Calculated properties

rev-vdW-DF2 run on CH3C(O)NCH2 adsorbed on the Ni(111) surface finished: shortest C-Ni distance (adsorbate C, surface Ni) = 1.95 Å, shortest N-Ni distance (adsorbate N, surface Ni) = 1.99 Å, shortest O-Ni distance (adsorbate O, surface Ni) = 1.98 Å, longest C-N bond length in the adsorbate = 1.45 Å, d_C–C of the adsorbed species = 1.50 Å, C–O bond length in the adsorbate = 1.26 Å